Calculated properties

Q: What does BEEF-vdW give for Hf4Zr4C4N [C2/m] (remark: doubtful: it includes the strain energy of another functional's geometry)?
A: The enthalpy of mixing ΔH_mix from the R-3m end members Hf8C4N and Zr8C4N is 0.369 meV atom⁻¹.